The reaction [C6H6N]* + MoCl5 → Cl* + [C6H6N]MoCl4 at a full inhibitor layer of aniline (bound by aniline + OH* → C6H6N* + H2O; 2.3 per nm²), less one molecule per cell, on monoclinic ZrO2(-111), hydroxylated (4.5 bridging OH per nm²) (1.33 nm² cell) was studied in HSE06-D3(BJ)//r2SCAN+rVV10 (remark: not checked against measurements; in the adsorbed product the ligand only bridges to the surface; other bonds change too), where its reaction energy with the products still adsorbed, referenced to the separated reactants equals -2.41 eV.
wurtzite Al0.67Sc0.33N with Lu on 4.17% of the cation sites (stress-free, one quasi-random Al30Sc16Lu2N48 cell) was studied in HSE06 on r2SCAN+rVV10 geometries (remark: this method missed its lab check), where its theoretical E_gap (counting any defect levels) equals 4.5 eV.
Within r2SCAN meta-GGA, an O atom (bonded to 3 In; 3.92 Å from the defect) at an O vacancy holding one H (charge -1; as H on metal; the missing O was bonded to 2 In and 1 Ga; nearest metals Ga at 1.7 Å, In at 1.8 Å, In at 2.2 Å, Ga at 3.3 Å and Zn at 3.5 Å) in non-crystalline InGaZnO4 formed by cooling at 3 kelvin per picosecond (remark: such values missed their lab check; a learned potential made the glass; it may ionize in a larger cell; metals trap two of the electrons, and in HSE06 such forms are almost never as stable as charge +1) is found to have a ¹⁷O NMR quadrupolar coupling parameter C_Q of 4.05 MHz and an asymmetry parameter η of the electric field gradient tensor of 0.50.
Within ωB97M-V//ωB97X-D3(BJ), gaseous Mn(CO)3 (name: tricarbonylmanganese) (remark: a ground state's spin is unsure; spin-contaminated) is found to have a contribution of carbon 2p atomic orbitals to the molecular orbital holding the excess electron in the relaxed anion of 51 %, a contribution of oxygen 2p atomic orbitals to the molecular orbital holding the excess electron in the relaxed anion of 25 %, a contribution of manganese 3d atomic orbitals to the molecular orbital holding the excess electron in the relaxed anion of 17 %, a proportion of the added electron's orbital lying outside the occupied shells of the free atoms at the optimized anion geometry of 6 % and a r_rms of the extra electron's orbital in the relaxed anion of 1.9 Å.
the reaction chain-C6* → CCCC* + C2* on Al-terminated θ-CuAl2(001) (chain-C6: a chain of bare carbon atoms) was studied in optB88-vdW//rev-vdW-DF2 (remark: the same calculation in rev-vdW-DF2 missed its lab check; the surface itself rearranges), where its activation barrier relative to the adsorbed reactant equals 1.46 eV.
A Rh dopant on a Ta site in B-tantalum(V) oxide (space group C2/c) (in the growth that favours it most, with chemical potentials relative to the elements of -0.72 eV for Rh and -8.07 eV for Ta) was studied in r2SCAN with HSE06 band edges (remark: the defect may not keep this charge in a larger cell; not checked against measurements), where its formation energy in the -4 charge state with the Fermi level at the valence band maximum equals 15.79 eV.
Within r2SCAN+rVV10, the reaction Ru(acac)2(CO)2 → Ru(acac)(CO)2* + acac* (Ru(acac)2(CO)2 = bis(acetylacetonato)dicarbonylruthenium) on clean W(110) (1.48 nm² cell) (remark: this method missed its lab check on barriers; crowded by its periodic images; the adsorbed molecule has a nearly broken bond; the saddle covers only part of the step) is found to have a barrier height measured from the adsorbed state of -0.01 eV.
The band of the skeletal bend at Si bonded to three C and O (mixed with the skeletal bend at In bonded to six O; antisymmetric In-O stretch of O bonded to two In and Si; the higher in wavenumber of 2 such; one mode per cell) at the reacting site after the step O-H* + SiMe3(NMe2) → O-SiMe3* + HNMe2 on bixbyite In2O3(111) hydroxylated to 3.4 bridging OH groups per nm² (1.8 nm² cell) was studied in r2SCAN+rVV10 (remark: noisy force constants; the product may have lower forms; less sure, as it couples to atoms that were held), where its participation of the named motion in the band equals 45 %.
Within B3LYP-D4/C-PCM, the first transition state in the aqueous cleavage of the Ge-Si bond of GeH2(OH)-SiH3 (a cluster model of SiGe) by HF2⁻ (3 further explicit waters, etchant at 1 mol/L, direct path with no adduct; at this point: Ge-F forms and Ge-Si breaks) is found to have a Ge–Si_LG distance (LG: leaving group) of 3.340 Å, a magnitude of the unstable-mode frequency of 59 1/cm, a Ge···F distance for the bond being formed of 1.831 Å and an angle of the bond being formed to the leaving-group bond of 163 deg.
Within LAK on r2SCAN geometries, a Ga atom (bonded to 4 O; 3.85 Å from the defect) at interstitial H (charge +1; as a hydroxyl; nearest metals Ga at 2.5 Å, In at 2.7 Å, In at 3.0 Å, In at 3.3 Å and Zn at 3.5 Å) in a-In–Ga–Zn–O with cation ratio In:Ga:Zn = 2:1:1 (remark: such values missed their lab check; a learned potential made the glass) is found to have a NQCC C_Q for Ga-71 of 20.3 MHz.
the gas-phase ion-pair formation e⁻ + Ta(O)Me → TaO⁺ + CH3⁻ + e⁻ was studied in ωB97M-V//ωB97X-D3(BJ) (remark: not checked against measurements; spin-contaminated), where its thermochemical onset at 0 K equals 10.62 eV.
An As dopant on a N site in beta-silicon nitride (charge +1, spin 1/2, on the N site with 3 Si at a mean 1.73 Å, about C3h symmetry, nucleus: Si with 4 N at 1.72 to 1.74 Å, 3.98 Å from the atom with the most spin, mean of 6 alike) was studied in PBEsol on HSE06 geometries (remark: this charge is never the stable one), where its spin-up minus spin-down electron count in the atom's Voronoi cell equals 0.000 electrons.
an isolated neutral N–Pt atom pair (lowest electronic state found, relative to the separate atoms) was studied in scalar-relativistic r2SCAN (remark: not checked against measurements; lacks spin-orbit coupling, which matters here), where its energy relative to the separated atoms at R = 0.8 Å equals 141.1 eV, its energy relative to the separated atoms at R = 0.9 Å equals 79.38 eV, its energy relative to the separated atoms at R = 1 Å equals 44.00 eV, its energy relative to the separated atoms at R = 1.1 Å equals 23.10 eV, its energy relative to the separated atoms at R = 1.2 Å equals 10.59 eV and its energy relative to the separated atoms at R = 1.3 Å equals 3.202 eV.
Within r2SCAN+rVV10, SiMe3(OH) adsorbed on TiN(111), with a full layer of NH in the places of the next N (coverage 1.08 per nm², intact) (remark: not checked against measurements; an idealized termination) is found to have an Ead (negative values indicate attraction to the surface) of -0.65 eV.
a lone Mo ad-atom on Pd(111) was studied in transition-state theory on r2SCAN+rVV10 with PBEsol's prefactor (remark: this method missed its lab check on barriers; functionals disagree on its spin; the slab's magnetism may be an artefact), where its adatom hop rate per path along the easy diffusion direction at 25 °C equals 2e+11 s⁻¹.
an isolated neutral Cl–Se atom pair (lowest electronic state found, relative to the separate atoms) was studied in scalar-relativistic ωB97M-V (remark: not checked against measurements), where its energy relative to the separated atoms at R = 0.5 Å equals 1140.2 eV, its energy relative to the separated atoms at R = 0.6 Å equals 627.5 eV, its energy relative to the separated atoms at R = 0.7 Å equals 374.6 eV, its energy relative to the separated atoms at R = 0.8 Å equals 239.3 eV, its energy relative to the separated atoms at R = 0.9 Å equals 158.0 eV and its energy relative to the separated atoms at R = 1 Å equals 104.6 eV.